Zr4GeN2 (Cmcm) was studied in r2SCAN, where its modulus of rigidity equals 96 GPa and its elastic modulus equals 245 GPa.

α-Mg2V2O7 (P21/c) was studied in r2SCAN, where its bulk modulus equals 102 GPa.

triclinic CaAg2(CO3)2 (P-1, triclinic) was studied in HSE06, where its calculated minimum direct band gap equals 3.96 eV.

Within r2SCAN, CaZn11 (I41/amd) is found to have a bulk modulus of 85 GPa.

tetragonal AgCuZnSnTe4 (I-4, tetragonal) was studied in r²SCAN+rVV10, where its ΔE_f equals -0.23 eV per atom.

Within r²SCAN+rVV10, BeSnSb2 (I-42d) is found to have a crystal density of 5.54 g cm⁻³, a formation energy with respect to competing phases of -18 meV per atom and a crystal binding energy relative to isolated atoms of 3.26 eV per atom.

R-Nb2O5 (C2/m, monoclinic) was studied in r²SCAN0, where its high-frequency dielectric constant ε_∞ equals 4.14, its lowest optical phonon frequency ω_opt(Γ) equals 132 cm⁻¹ and its top of the phonon spectrum at Γ with the LO–TO correction applied equals 1040 cm⁻¹.

Within HSE06, monoclinic Mn(SeO3)2 (P21/c, monoclinic) is found to have a calculated bandgap of 3.41 eV.